Calculated properties

* TaPdSi [P-62m, No. 189]: MACE-MPA-0 (machine-learned potential) formation energy from the elements -0.57 eV per atom
* K2CdO2 [I4/mmm, No. 139]: revTPSS (remark: doubtful: it includes the strain energy of another functional's geometry) formation energy from the elements -1.06 eV per atom
* AuZn2Ga [R3m, No. 160]: r2SCAN+SOC formation energy from the elements -0.08 eV per atom
* AlPSe4 [I-4, No. 82]: DFT-LDA formation energy from the elements -0.35 eV per atom
* LiZrSe2 [P-3m1, No. 164]: GGA-PBEsol formation energy from the elements -1.41 eV per atom
* TiTaIr2 [Pm]: r2SCAN+SOC formation energy from the elements -0.78 eV per atom
* TaV2Ge6 [C222, No. 21]: HSE (remark: doubtful: it includes the strain energy of another functional's geometry) formation energy from the elements -0.20 eV per atom
* Ca2SbI [R-3m, No. 166]: GGA-PBEsol formation energy from the elements -1.35 eV per atom
* CsKLi2ZrTe4 [P2, No. 3]: r²SCAN formation energy from the elements -1.23 eV per atom
* Zn7Se5Te2 [R3m, No. 160]: r2SCAN+D4 (remark: doubtful: it includes the strain energy of another functional's geometry) formation energy from the elements -0.73 eV per atom
* LaSc2In3N6 [P3m1, No. 156]: r²SCAN formation energy from the elements -0.86 eV per atom
* Hg3BeSe2Te2 [Pmm2, No. 25]: GGA-PBEsol formation energy from the elements -0.21 eV per atom
* AgCuCdGeSe4 [I-4]: r²SCAN formation energy from the elements -0.39 eV per atom
* Nb2Mn3Ge [R-3m, No. 166]: DFT-LDA (remark: doubtful: it includes the strain energy of another functional's geometry) formation energy from the elements -0.20 eV per atom
* Ca2Mg2Si3Ge3 [Pm, No. 6]: GGA-PBEsol formation energy from the elements -0.18 eV per atom
* Ag3Pt4Zn [I4/mmm, No. 139]: optPBE-vdW formation energy from the elements -0.10 eV per atom
* Ta5W [C2/m, No. 12]: HSE formation energy from the elements -0.04 eV per atom
* LaAuInGe2 [I-4m2]: MACE-MPA-0 (machine-learned potential) formation energy from the elements -0.45 eV per atom
* LaRhTe [F-43m, No. 216]: GGA-PBEsol formation energy from the elements -1.12 eV per atom
* YCu4Si2 [I4/mmm, No. 139]: r²SCAN formation energy from the elements -0.18 eV per atom
* Cs2V2TeSSe4 [P1]: MACE-MPA-0 (machine-learned potential) formation energy from the elements -0.84 eV per atom
* KGaSe2 [I-42d, No. 122]: PET-MAD-S 1.6 (machine-learned potential) formation energy from the elements -1.10 eV per atom
* GaAl3P2Sb2 [R3m]: DFT-LDA formation energy from the elements -0.26 eV per atom
* Hf4SiC2As [P-6m2]: HSE formation energy from the elements -0.97 eV per atom